MgZn2Se3 (I-4m2), neutral Se vacancy (next to 4 Zn), 30-atom cell, from the pure elements
functional: DFT (PBEsol)
defect formation energy: 3.64 eV

CaOF (No. 12)
functional: optB86b-vdW
remark: doubtful: it includes the strain energy of another functional's geometry
formation energy from the elements: -3.18 eV/atom